Simulation summary

Formula; Space group; System; Functional; Remark; Transition level above valence band (+2/+1) [eV]
beta-Ga₂O₃; C2/m, No. 12; Zn on the Ga site next to Be on the Ga site; DFT (r2SCAN); "the host may rearrange around Be_Ga–Zn_Ga(+2); the host may rearrange around Be_Ga–Zn_Ga(+1)"; -0.35